| Crystal | Space group | Case | measured | Functional | Remark | Result |
|---|---|---|---|---|---|---|
| trigonal ordered W0.5Mo0.5S0.5Se1.5 | P3m1, trigonal | -2.25% biaxial strain in the (0001) plane | - | GLLB-SC | - | harmonic average of the effective mass of holes over crystal directions 1.051 mₑ |
| monoclinic Pd7Ga3 | C2/m, monoclinic | -1% biaxial strain in the (001) plane | - | r²SCAN | - | volume per atom 14.5 Å^3/atom |
| orthorhombic Ag3Cu3Al2 | Pmm2, orthorhombic | - | - | PBE | - | volume per atom 14.9 Å^3/atom |
| trigonal Pb2ZnSTe2 | P3m1, trigonal | - | - | LDA | - | calculated band gap 0.79 eV |
| orthorhombic ordered Zr0.5Ti0.5FeH | Amm2, orthorhombic | - | - | PBE | - | volume per atom 10.5 Å^3/atom |
| tetragonal Hf2VTiO8 | P-4m2, tetragonal | - | - | PBEsol | - | maximum atom-resolved spin moment 1.033 Bohr magnetons |
| galena (PbS) | Fm-3m | +2.4% uniaxial strain along [001], other dimensions held | unstrained PbS (halite, Fm-3m): hole mass 0.1 m_e (density-of-states) | rev-vdW-DF2 | - | harmonic average of the effective mass of holes over crystal directions 0.145 mₑ |
| tetragonal PbSn4S5 | I4/mmm, tetragonal | +1% uniaxial strain along [001] | - | PBEsol | - | volume per atom 24.2 Å^3/atom |
| tetragonal Ba2InVO6 | P4/mmm, tetragonal | - | - | AM05 | doubtful: it includes the strain energy of another functional's geometry | heat of formation -2.33 eV/atom |
| germanium(II) sulfide | - | free-standing 2D crystal, +0.8% uniaxial strain in its plane, at right angles to a shortest lattice vector | - | LDA | - | electron effective mass 0.18 mₑ |
| In2GaAlO6 | P-6m2 | - | - | PBEsol | - | heat of formation -2.10 eV/atom |
| orthorhombic ordered AlP0.25As0.75 | Pmm2, orthorhombic | +1.5% biaxial strain in the (001) plane | - | r2SCAN+D3(BJ) | doubtful | electron effective mass 0.33 mₑ |